DFT results

hexagonal La2O3, yttrium-yttrium pair (Y_La–Y_La), charge +1, spin 1/2, about Cs symmetry, nucleus: La with 7 O at 2.36 to 2.69 Å, 2.64 Å from the atom with the most spin by r2SCAN on HSE06 geometries (remark: the isotropic part lacks core polarization) → ¹³⁹La Fermi contact hyperfine coupling -15.1 MHz, anisotropic HF constant b of ¹³⁹La (defined by A∥ = a + 2b) -1.18 MHz
beta-Ga2O3, carbon-zinc pair (C_O–Zn_Ga), most favourable atomic arrangement for each defect charge by DFT (r2SCAN) (remark: not checked against measurements) → (3+/0) CTL above the VBM 1.93 eV, pressure derivative of the (+3/0) level position above the valence-band maximum 0 meV/GPa, rate of change with pressure of EC − ET for the (+3/0) level 45 meV/GPa